| compound | symmetry | case | functional | remark | result |
|---|---|---|---|---|---|
| ordered Ge0.75Si0.25 | R3m, no. 160 | As_Ge (site 4 of 12), substituted fraction x = 1/36 | PET-MAD-S 1.6 (machine-learned potential) | - | ΔE_sub 0.39 eV |
| ZrAuIn | P-62m, no. 189 | (10-10) surface plane, d_slab = 18.7 Å | r²SCAN+SOC | doubtful: it includes the strain energy of another functional's geometry | surface energy γ 1.57 J m-2 |
| Pb3SeTe2 | Pmmn | (100) surface, 4.5 Å film | DFT-HSE06 | - | VBM depth below vacuum 4.88 eV |
| Mo4Ge3Si5 | P4mm | Nb substituting for Mo (site 4 of 4), 1 in 16 | OFR2 | - | near-Fermi-level density of states (DOS, window half-width ≈ 0.4 eV) 0.197 states/eV per atom |
| SrRhPdP2 | I-4m2, no. 119 | (1 0 0) surface plane, d_slab = 4.1 Å | MACE-MPA-0 (machine-learned potential) | - | surface energy γ 0.78 J m-2 |
| BaSrCdAs2 | Cmc21 | (100) surface, 6.7 Å film | r²SCAN+D3(BJ)-ATM | - | E_vac − E_CBM 3.01 eV |
| HfIrCuAl | F-43m, no. 216 | vanadium incorporated on the Hf sublattice, substituted fraction x = 1/8 | DFT-r2SCAN | - | near-Fermi-level density of states (DOS, window half-width ≈ 0.4 eV) 0.531 states/eV per atom |
| NbWRh2Ni4 | Cmmm | - | DFT-r2SCAN | - | near-Fermi-level density of states (DOS, window half-width ≈ 0.4 eV) 0.895 states/eV per atom; E_mix (ref. WRhNi2 and NbRhNi2, both P4/mmm) 7.410 meV per atom |
| CsAgO | I4/mmm, no. 139 | - | DFT-HSE06 | - | calculated largest spacing between adjacent energy levels near the Fermi level 2.732 eV; calculated occupied-unoccupied gap 2.732 eV |
| In4GaAsSb4 | Imm2 | - | HISS | - | calculated energy band gap 0.42 eV |
| L10 CoPt | - | Be_Pt, substituted fraction x = 1/16 | DFT-PBEsol | - | ΔE_sub 0.10 eV |
| Ba2HfMoO6 | Fm-3m, no. 225 | neutral Mo_Hf, 40-site supercell | optB88-vdW | doubtful | near-Fermi-level density of states (DOS, window half-width ≈ 0.4 eV) 0.360 states/eV per atom; spin polarization P close to the Fermi level 13.20 %; total magnetization of the cell 1.018 μ_B; maximum site-projected spin moment 0.988 μ_B |
| Ag2MoBr6 | - | neutral Ag vacancy in a sheet, 36-atom cell | DFT-HSE06 | - | work function Φ 6.85 eV |
| ordered Fe3Ga0.2Al0.8 | P4/mmm, no. 123 | Os_Fe (site 3 of 6), doped with 3.33% osmium | DFT-r2SCAN | - | unit-cell parameter a 3.627 Å; c-axis lattice parameter 18.55 Å; ⟨d⟩ from the doped site to its 12 NNs 2.621 Å; relative change in volume per atom 1.014 % |
| Sr2YS3 | P-3m1, no. 164 | neutral V_Y, 24-site supercell | DFT-HSE06 | - | near-Fermi-level density of states (DOS, window half-width ≈ 0.4 eV) 0.164 states/eV per atom |
| NiCu2Sn4 | R-3m, no. 166 | (0001) surface plane, d_slab = 8.8 Å | DFT (LDA) | doubtful: it includes the strain energy of another functional's geometry | surface energy γ 1.06 J m-2 |